the gas-phase dissociative ionization e⁻ + SeH → Se⁺ + H + 2 e⁻ was studied in CCSD(T)//ωB97X-D3(BJ) (remark: not checked against measurements), where its thermodynamic threshold energy at 0 K equals 12.76 eV.
SiCl4 adsorbed on Si-terminated Mo3Si(110) was studied in detailed balance with unit sticking on rev-vdW-DF2 (remark: this method missed its lab check on binding energies), where its log10(k$_{des}$/s⁻¹) at 200 °C equals 11.7, its log10(k$_{des}$/s⁻¹) at 300 °C equals 12.3 and its log10(k$_{des}$/s⁻¹) at 400 °C equals 12.7.
Within r2SCAN with semicore states, an In atom (bonded to 5 O at 2.08 to 2.21 Å) in amorphous oxide of In and Ga in the atomic ratio 1:1 (pristine, quenched model 3) (remark: such values missed their lab check, which had only other elements; a learned potential made the glass) is found to have a C_Q(¹¹⁵In) of -160 MHz.
Within HSE06 (partly with r2SCAN force constants) + T-matrix and Boltzmann transport, $\mathrm{Pd_{Si}}$ in 4H-CSi (4H structure, defect on Si_h with net charge -1 and 3 unpaired electrons, carrier scattering not included, 1e20 defects per cm³) (remark: the same calculation in r2SCAN missed its lab check on dopants that give free carriers; the defect's scattering is probably a little low; leaves out scattering by the defect's spin or reorientation; from a small supercell, whose images affect the defect strongly) is found to have an average defect scattering rate of 2 THz phonons from the force-constant difference alone of 0.10 ns⁻¹, an average defect scattering rate of 3 THz phonons from the force-constant difference alone of 0.59 ns⁻¹, an average defect scattering rate of 4 THz phonons from the force-constant difference alone of 2.3 ns⁻¹, an average defect scattering rate of 6 THz phonons from the force-constant difference alone of 39 ns⁻¹, an average defect scattering rate of 8 THz phonons from the force-constant difference alone of 140 ns⁻¹ and an average defect scattering rate of 12 THz phonons from the force-constant difference alone of 88 ns⁻¹.
Zn in place of one Si atom in the top plane of the Si-terminated hexagonal MoSi2(10-11) surface was studied in r2SCAN+rVV10 on rescaled rev-vdW-DF2 geometries (remark: the same calculation in rev-vdW-DF2 missed its lab check on pure metals), where its substitutional energy of Zn at the Si site (μ_Zn and μ_Si from the pure solids) equals 0.87 eV and its seg. energy (ref. like site at depth 4.5 Å, negative favors this site) equals -0.03 eV.
The reaction OctPO3H2 → C8H18O3P* + H* (by O-H scission; OctPO3H2 = octylphosphonic acid) on clean Mo(110) (slab cell with a surface area of 1.54 nm²) was studied in r2SCAN+rVV10 (remark: crowded by its periodic images), where its atoms-in-molecules (AIM) charge of the reacting Mo atom at the transition state equals 0.16 e and its atoms-in-molecules (AIM) charge of the reacting H atom at the transition state equals 0.20 e.
Within r2SCAN+rVV10, the reaction Ru(chd)(CO)3 → Ru(chd)(CO)2* + CO* (Ru(chd)(CO)3 = tricarbonyl(1,3-cyclohexadiene)ruthenium) at a full inhibitor layer of butanal (bound by butanal → C4H7O* + ½ H2; 5.6 per nm²), less one molecule per cell, on clean TiN(100) (slab cell with a surface area of 1.78 nm²) (remark: not checked against measurements) is found to have a transition-state level, with the zero of energy at the separated reactants of 1.15 eV, a transition-state energy difference between the inhibited and uninhibited surfaces (inhibited − uninhibited, each at its best site) of 2.08 eV and an energy change of reaction from isolated reactants to adsorbed products of 0.67 eV.
A Si dangling bond (backed by three Si, a model of the Pb1 centre) near the interface of SiO$_{2}$/Si(001) interface (model 3) (1.0 Å into the Si from interface 1, total charge 0, reaction: Si-H → bare Si + H in a nearby bond) was studied in HISS (remark: one path at one site in one model; the same calculation in HSE06 missed its lab check), where its forward energy barrier equals 2.87 eV, its reverse reaction barrier equals 0.66 eV and its reaction energy equals 2.21 eV.
Within RPBE on r2SCAN geometries, $\mathrm{Mg_{Ti}}$ in CTi (space group Fm-3m, cubic) (rich conditions defined by equilibrium with the elemental solids or by vacancy formation energies falling to zero, other intermetallic or compound phases disregarded) (remark: not checked against measurements) is found to have a dissolution energy of Mg from bulk Mg (Ti-rich) of 3.22 eV and a dissolution energy of Mg from bulk Mg (C-rich) of 2.72 eV.
Within transition-state theory on ωB97M-V//r2SCAN+rVV10, the reaction Ru(tmm)(CO)3 → Ru(tmm)(CO)2* + CO (Ru(tmm)(CO)3 = tricarbonyl(trimethylenemethane)ruthenium) at a full inhibitor layer of 1,2,4-triazole (bound by triazole + NH2* → C2H2N3* + NH3; 3.4 per nm²), less one molecule per cell, on a-Si$_{3}$N$_{4}$ with an areal density of 4.3 per nm² for NH$_{2}$ and 4.3 per nm² for NH (1.16 nm² slab cell, gas phase at 10 Pa) (remark: not checked against measurements; its edge-sharing tetrahedra may be unusually reactive; one patch of a glass that a learned potential made; the slab has a lower form; with estimated vibrations) is found to have a log10 of the site-normalized net reaction rate in s⁻¹ at 150 °C, with competing channels neglected of -11.8, a log10 of the site-normalized net reaction rate in s⁻¹ at 250 °C, with competing channels neglected of -9.6 and a log10 of the site-normalized net reaction rate in s⁻¹ at 350 °C, with competing channels neglected of -8.1.
Within ωB97M-V//ωB97X-D3(BJ), the gas-phase dissociative electron attachment e⁻ + SnCl2(NMe3) → SnCl2⁻ + NMe3 (remark: not checked against measurements) is found to have a thermodynamic threshold energy at 0 K of -0.44 eV.
the antipolar o-phase of ZrO$_{2}$ with space group P 2_1/b 2_1/c 2_1/a (Pbca) (pinned to the (001) surface mesh of the polar phase at +2% biaxial strain, own lowest-energy film orientation) was studied in HSE06 on r2SCAN+rVV10 geometries (remark: not checked against measurements), where its energy relative to the polar orthorhombic Pca2_1 film equals -8.9 meV per formula unit.